Simulation summary

When the (411) twin boundary in rutile SnO2 is calculated with hybrid DFT (HSE06) (remark: not checked against measurements; a lower structure may exist; the cut leaves faces that lie above the crystal's plain ones), the ideal work of separation is 1.62 J m⁻².
We ran HSE06 on r²SCAN+rVV10 geometries on a 4-layer stack of H-MoTe2 in AbA BcB AbA BcB stacking (sites lettered from the bottom, anions in capitals) (remark: not checked against measurements) and found that its proportion of the conduction-band-edge state localised in layer 1 from the bottom is 15 %, its proportion of the conduction-band-edge state localised in layer 2 from the bottom is 30 %, its proportion of the conduction-band-edge state localised in layer 3 from the bottom is 41 % and its proportion of the conduction-band-edge state localised in layer 4 from the bottom is 13 %.
We ran transition-state theory on HSE06-D3(BJ)//r²SCAN+rVV10 on the reaction O-Si(SiCl3)Cl2* + H2O → O-Si(SiCl3)Cl(OH)* + HCl (co-reactant's ligand exchange; following O-H* + Si2Cl6 → O-Si(SiCl3)Cl2* + HCl; the grafted Si is bonded to one O of the surface; SiCl3 = trichlorosilyl) on amorphous InGaZnO4 with 6.9 OH/nm² (1.16 nm² supercell) (remark: r2SCAN+rVV10 missed its lab check on barriers; one patch of a glass that a learned potential made) and found that its log10 k_int (k_int in s⁻¹, from an intermediate) at 300 °C is 5.7 and its log10 k_int (k_int in s⁻¹, from an intermediate) at 400 °C is 6.8.
We ran r²SCAN+rVV10 on monoclinic ZrO2 of space group P21/c doped with Gd (6.25% of cation sites) and Ti (3.12% of cation sites), compensated by vacancies on 1.56% of O sites (cell and ions relaxed to zero stress, single Zr29Gd2TiO63 SQS cell) (remark: not checked against measurements) and found that its direction-averaged optical permittivity is 4.85.
When the reaction [C2H3O2]* + Ru(chd)(CO)3 → [C2H3O2]Ru(chd)(CO)2* + CO (Ru(chd)(CO)3 = tricarbonyl(1,3-cyclohexadiene)ruthenium) at a full inhibitor layer of acetic acid (bound by AcOH + OH* → C2H3O2* + H2O; 0.7 per nm²) on methyl-functionalized amorphous SiO2 (model of SiOCH) with 2.8 Si-CH3/nm² and 1.4 OH/nm² (1.45 nm² periodic slab, gas held at 10 Pa) is calculated with transition-state theory on rev-vdW-DF2//r²SCAN+rVV10 (remark: not checked against measurements; an unconfirmed saddle; one patch of a glass that a learned potential made; the slab may have a lower form; with estimated vibrations), the common logarithm of the net per-site reaction rate in s⁻¹ at 150 °C, competition from other reactions ignored is -17.7, the common logarithm of the net per-site reaction rate in s⁻¹ at 250 °C, competition from other reactions ignored is -14.4 and the common logarithm of the net per-site reaction rate in s⁻¹ at 350 °C, competition from other reactions ignored is -12.1.
When (N, H) co-doped anatase TiO2 (1 N_O + 1 H_i in 16 f.u.) (lowest-energy config. found, stress = 0, SG Pm, ideal anatase axes a ≤ b) is calculated with PBEsol on r²SCAN+rVV10 geometries (remark: not checked against measurements), the mean Born effective charge Z*aa of N is -1.28 e, the avg. N Born effective charge (BEC, bb component) is -4.87 e, the mean Born effective charge Z*cc of N is -2.68 e, the mean Born effective charge Z*aa of H is 0.47 e, the avg. H Born effective charge (BEC, bb component) is 0.31 e and the mean Born effective charge Z*cc of H is 0.38 e.
When one H2O molecule in a-HfO2 is calculated with r²SCAN+rVV10 (remark: not checked against measurements; a learned potential made the glass; for the intact gas, which may also react with the glass), the dissolution energy at the most favourable site (referenced to the free gas, negative for binding, 5-cell median) is -0.59 eV and the ZPE-corrected solution energy at the most stable site (relative to the free gas, negative if bound, median of 5 cells) is -0.46 eV.
We ran a collision-limit estimate on r²SCAN-D4//PBE0-D3(BJ) with Lindemann falloff on the gas-phase reaction Ir(EtCp)(chd) → Ir(cyclo[C(CH2)CHCHCHCH])(chd) + CH3 (chd: 1,3-cyclohexadiene) (remark: not checked against measurements) and found that its log10 of the upper-bound first-order rate constant (s⁻¹) at 300 °C under 100 Pa of N2 is -7.8.
When the gas-phase ion-pair formation e⁻ + GeF(OH)2 → GeF(OH)⁺ + OH⁻ + e⁻ is calculated with r²SCAN-D4//ωB97X-D3(BJ) (remark: not checked against measurements), the thermochemical threshold at 0 K is 10.88 eV.
We ran r²SCAN+rVV10 on rescaled rev-vdW-DF2 geometries on Zn-doped Ir(111) (one substitutional Zn in the topmost layer) (remark: the same calculation in rev-vdW-DF2 missed its lab check on pure metals) and found that its substitution energy E_sub (Zn on the Ir site, elemental solid reference states) is -0.82 eV and its energy change on moving the impurity to this site from an equivalent site 4.4 Å below the surface is -0.88 eV.
When Pt_{i} in 2H-AlN is calculated with r²SCAN with HSE06 band edges (remark: a lower state may be missing; spin-orbit coupling matters here, and is left out; less sure for a partly filled d or f shell; the host's gap may be too narrow), the (+/0) defect level above the top of the valence band is 1.95 eV and the (+/0) defect level below the bottom of the conduction band is 3.64 eV.
We ran HSE06-D3(BJ)//r²SCAN+rVV10 on the reaction O-H* + HfCl4 → O-HfCl3* + HCl (first ligand exchange) on hydroxylated monoclinic ZrO2(-111), with 2.3 terminal OH, 2.3 bridging OH and 2.3 H2O per nm² (cell area 1.33 nm²) and found that its E_LUMO − E_vac of the slab after reaction, with any gaseous byproduct removed is -2.77 eV.
We ran DFT (LDA) on Lu-doped rocksalt Al0.67Sc0.33N with 2.08% of the cation sites substituted (cell and ions relaxed to zero stress, single Al31Sc16LuN48 SQS cell) (remark: the same calculation in r2SCAN+rVV10 missed its lab check) and found that its energy difference from the wurtzite phase, E − E_wurtzite is 7.1 meV per formula unit.
We ran scalar-relativistic r²SCAN on an isolated pair of neutral Rb and Ba atoms (lowest electronic state found) and found that its excitation energy from the lowest to the next electron configuration found at 3.25 Å is 0.29 eV, its excitation energy from the lowest to the next electron configuration found at 3.5 Å is 0.24 eV, its excitation energy from the lowest to the next electron configuration found at 3.75 Å is 0.09 eV and its excitation energy from the lowest to the next electron configuration found at 4 Å is 0.07 eV.
When the elementary step HCOOH* → HCOO* + H* on Mo(110) precovered with 2.3 cyclopentadienyl groups per nm² (supercell area of 1.75 nm²) is calculated with harmonic transition-state theory on rev-vdW-DF2 (remark: this method missed its lab check on clean surfaces' barriers; any barrier to entering the layer is left out), the log10 of the probability of reaction per impinging gas molecule at 300 °C, provided the layer does not block it is 0.0.
When the I3 (T2) stacking fault on (0001) in BeO (space group P63mc) (periodic images 52 Å apart) is calculated with TASK on r²SCAN geometries (remark: not checked against measurements), the calculated band gap reduction is 0.076 eV, the VBM shift relative to the perfect crystal is 0.027 eV and the ΔEc relative to the perfect crystal (positive = higher in energy) is -0.049 eV.
We ran transition-state theory on rev-vdW-DF2//r²SCAN+rVV10 on the reaction N-H* + MoCl5 → N-MoCl4* + HCl on amorphous Si3N4 functionalized with fluorine at 4.3 atoms/nm² and NH at 4.3 groups/nm² (1.16 nm² periodic slab, gas held at 10 Pa) (remark: this method missed its lab check on sticking probabilities; its edge-sharing tetrahedra may be unusually reactive; one patch of a glass that a learned potential made; the slab has a lower form) and found that its Arrhenius activation energy Ea with the adsorbed state as initial state, T = 250 °C is 0.73 eV, its decadic logarithm of the rate coefficient in s⁻¹ for reaction out of the adsorbed state at 250 °C is 6.0, its decadic logarithm of the reverse reaction rate constant, k in s⁻¹, at 250 °C is 4.4 and its log10 of the probability of reaction per gas-surface collision at 250 °C is -4.8.
When a freestanding Ga2O3 membrane with (010) faces and 10 cation layers, taken from the β polymorph (C2/m) (2 adsorbed H2O per face per 69 Å² surface unit cell, indices based on a 12.2 × 3.0 × 5.8 Å unit cell) is calculated with r²SCAN+rVV10 (remark: not checked against measurements), the surface stress along the 5.81 Å cell edge (tensile positive) is 0.30 N/m, the surface stress perpendicular to the 5.81 Å cell edge (tensile positive) is 1.18 N/m and the unsigned shear surface stress along the cell's 5.81 Å side is 0.03 N/m.
When the reaction Mo(C6H6)2 → Mo(C6H6)* + C6H6 at a full inhibitor layer of bis(dimethylamino)dimethylsilane (bound by SiMe2(NMe2)2 + H* → SiC4H12N* + C2H7N; 1.8 per nm²), less one molecule per cell, on amorphous Al2O3 with 7.2 OH/nm² (1.11 nm² periodic slab, gas held at 10 Pa) is calculated with transition-state theory on r²SCAN+rVV10 (remark: not checked against measurements; from a constrained structure, not a true saddle; one patch of a glass that a learned potential made; the slab has a lower form; the true top may be higher; with estimated vibrations), the Arrhenius activation energy Ea with the adsorbed state as initial state, T = 250 °C is 0.98 eV, the log₁₀ of the Arrhenius prefactor for the surface reaction starting from the adsorbed state, in s⁻¹, at 250 °C is 13.5 and the decadic logarithm of the rate coefficient in s⁻¹ for reaction out of the adsorbed state at 250 °C is 4.1.
When Na_{i} in zinc-blende Ge0.5Si0.5 is calculated with DD-RSH-CAM (remark: a lower state may be missing; this method missed its lab check), the max. stable charge state q is 1 e and the lowest stable charge state is 0.00 e.
When the aqueous reaction H11N7Si4 (SMILES N[Si]12N[SiH]3N[SiH](N[SiH](N3)N1)N2) + H2O → H13N7OSi4 (SMILES N[SiH]1N[SiH]2N[SiH](N1)N[Si](N)(O)N2) (in pure water, 1 M undissociated molecules, continuum solvation only) is calculated with ωB97M-V/C-PCM//B3LYP-D4 (remark: checked against only a few measurements), the Gibbs free energy change for the reaction at 25 °C is -83.7 kJ mol⁻¹.
When the elementary step Ru(CO)* → Ru* + CO* on the Al-terminated RuAl(100) slab is calculated with harmonic transition-state theory on r²SCAN+rVV10//rev-vdW-DF2 (remark: the same calculation in rev-vdW-DF2 missed its lab check on barriers), the log10(kf/s⁻¹) at 200 °C is -9.0, the log10(kf/s⁻¹) at 300 °C is -5.4, the log10(kf/s⁻¹) at 400 °C is -2.8 and the log10 of the reverse rate constant in s⁻¹ at 300 °C, per site at unit coverages is 7.3.
We ran B2GP-PLYP-D3(BJ)//ωB97X-D3(BJ) on gaseous MoMe (name: methylmolybdenum) (remark: not checked against measurements) and found that its vertical ionisation energy (VIE) is 7.28 eV and its adiabatic ionisation potential (AIP) is 7.25 eV.
When gaseous RuH2Cl2⁻ (doublet, anion of: dichlorodihydridoruthenium) is calculated with ωB97X-D3(BJ), the ZPE is 0.440 eV, the lowest harmonic vibrational wavenumber is 104 cm-1 and the maximum harmonic wavenumber ν̃_max is 2283 cm-1.
When the loss of one H atom from adsorbed CH3CH2CH2CH2 to the Ru(0001) surface, leaving CH3CH2CH2CH* and H* is calculated with harmonic transition-state theory on r²SCAN+rVV10//rev-vdW-DF2 (remark: the same calculation in rev-vdW-DF2 missed its lab check on barriers), the log10(kf/s⁻¹) at 200 °C is 11.8, the log10(kf/s⁻¹) at 300 °C is 12.0, the log10(kf/s⁻¹) at 400 °C is 12.1 and the log10 of the reverse rate constant in s⁻¹ at 300 °C, per site at unit coverages is 7.3.
We ran DFT (r2SCAN) on wurtzite-type GaN with calcium substituted on 25% and germanium on 25% of the cation sites (cell and ions relaxed to zero stress, one Ga24Ca12Ge12N48 SQS cell, single ferroelectric domain) (remark: not checked against measurements) and found that its 33 component of the piezoelectric stress tensor e is 1.05 C m⁻², its 31 component of the piezoelectric stress tensor e is -0.40 C m⁻², its 15 component of the piezoelectric stress tensor e is -0.19 C m⁻² and its e31,f piezoelectric coefficient of a substrate-clamped film is -0.84 C m⁻².
When In on Ag's site in Ag (space group Fm-3m) is calculated with LAK + defect scattering theory, the dρ_0/dc (c → 0) is 2.38 μΩ cm per at.%.
We ran DFT (r2SCAN) on W_{i} in alpha-Ge (at the lowest point of the migration energy curve) (remark: a rival form or path lies close; this method missed its lab check) and found that its relaxation volume in charge state 0 is 9.7 Å^3.
When migration of the carbon interstitial in AlNi (space group Pm-3m) (C surrounded by 2 Ni and 2 Al at the rate-determining saddle point for three-dimensional diffusion) is calculated with DFT (r2SCAN), the QTAIM atomic charge q(C) is -1.98 e and the C Bader volume is 12.1 Å^3.
We ran DFT (r2SCAN) on single hydrogen atom at an oxygen vacancy site in amorphous In-Sn-Zn oxide, cation ratio In:Sn:Zn = 3:1:2 (per-site values, averaged) (remark: a learned potential made the glass; not checked against measurements) and found that its insertion energy per H into the vacancy from H2 gas, empty charge state 0, filled charge state +1, EF = CBM (negative means favourable) is -0.77 eV and its insertion energy per H into the vacancy from H2 gas, empty charge state +2, filled charge state +1, EF = CBM (negative means favourable) is 0.20 eV.
When In_{Ga} in ZB GaAs (atoms exchanged with reservoirs of the pure elements) is calculated with r²SCAN with HSE06 band edges (remark: not checked against measurements), the formation energy with the Fermi level at midgap is 0.32 eV and the equilibrium charge state for a mid-gap Fermi level is 0.00 e.
We ran HSE06 (partly with r²SCAN force constants) + T-matrix and Boltzmann transport on Cl_{C} in 4H-SiC (4H phase, 1×10²⁰ cm⁻³ defects on C h sites, charge state +3, without free-carrier scattering) (remark: the same calculation in r2SCAN missed its lab check on dopants that give free carriers; the defect's scattering is probably a little low; from a small supercell, whose images affect the defect strongly) and found that its mean phonon-defect scattering rate at 2 THz (force-constant perturbation only) is 0.14 ns⁻¹, its mean phonon-defect scattering rate at 3 THz (force-constant perturbation only) is 0.74 ns⁻¹, its mean phonon-defect scattering rate at 4 THz (force-constant perturbation only) is 2.6 ns⁻¹, its mean phonon-defect scattering rate at 6 THz (force-constant perturbation only) is 26 ns⁻¹, its mean phonon-defect scattering rate at 8 THz (force-constant perturbation only) is 160 ns⁻¹ and its mean phonon-defect scattering rate at 12 THz (force-constant perturbation only) is 92 ns⁻¹.